First-principles data

Task: estimate the harmonic transition-state theory on RPBE//rev-vdW-DF2 result for the TiSi$_{2}$(131) surface step SiH$_{2}$Br$_{2}$(ad) → SiHBr$_{2}$(ad) + H(ad) (Strukturbericht C54, Si/Ti-terminated, cell edges a < b < c) (remark: the barrier may be too low, as DFT didn't follow the whole path; it probably has a faster way to split).
Answer: log10 of the backward rate constant in s⁻¹ (300 °C, per site at unit coverages) 5.6 and log10 of the reaction probability per collision from the gas (300 °C) -0.2

Task: estimate the harmonic transition-state theory on r2SCAN+rVV10//rev-vdW-DF2 result for splitting of Mo(C$_{6}$H$_{6}$)(CO)* into Mo(C$_{6}$H$_{6}$)* and CO* on the (110) face of molybdenum with preadsorbed oxygen at 8.0 × 10¹⁴ cm⁻² (1.12 nm² surface supercell) (remark: the same calculation in rev-vdW-DF2 missed its lab check on clean surfaces' barriers; the barrier may be too high, as the path starts above the reactants' lowest state; the layer rearranges into a higher form than its reference, and a lower one may exist).
Answer: log10 of the backward rate constant in s⁻¹ (300 °C, per site at unit coverages) 6.3

Task: estimate the harmonic transition-state theory on optB88-vdW//rev-vdW-DF2 result for the transfer of one oxygen atom from HCOOH* to the surface, leaving CHOH*, on Ru(0001) initially covered with 1.9 EtCp groups/nm² (1.59 nm² surface supercell) (remark: the same calculation in rev-vdW-DF2 missed its lab check on clean surfaces' barriers; an adsorbed state may be short-lived).
Answer: log10 of the backward rate constant in s⁻¹ (300 °C, per site at unit coverages) 2.5

Task: estimate the harmonic transition-state theory on optB88-vdW//rev-vdW-DF2 result for the surface step NH$_{3}$* + F* → NH$_{2}$* + HF* on the (111) face of rhodium (remark: the same calculation in rev-vdW-DF2 missed its lab check on barriers).
Answer: log10 of the backward rate constant in s⁻¹ (300 °C, per site at unit coverages) 8.8

Task: estimate the harmonic transition-state theory on rev-vdW-DF2 result for the decomposition of adsorbed Mo((CH$_{3}$)$_{3}$CNH$_{2}$)(NH) to adsorbed Mo(NH) and (CH$_{3}$)$_{3}$CNH$_{2}$ on the (001) surface of β-Mo$_{2}$N terminated by molybdenum and nitrogen (remark: this method missed its lab check on barriers; the program warned about an electronic state; no saddle, and the path may rise further).
Answer: log10 of the backward rate constant in s⁻¹ (300 °C, per site at unit coverages) 10.0